DFT results

Within HSE06, calcium on the aluminum site (CaAl) in InAl₃P₄ (P-43m) (ordered phase of the alloy) is found to have a d_min(Ca–P), q = 0 of 2.69 Å, a distance of the Ca atom from the lattice site, charge 0 of 0.26 Å, a d_min(Ca–P), q = -1 of 2.68 Å and a distance of the Ca atom from the lattice site, charge -1 of 0.03 Å.